Computed values

crystal, space group, functional, bulk modulus [GPa]
Al6P2As3Sb, Cm, PET-OMat-S+D3(BJ) (machine-learned potential), 74
ZnCd3Se2STe, Pm, PET-MAD-S 1.6 (machine-learned potential), 49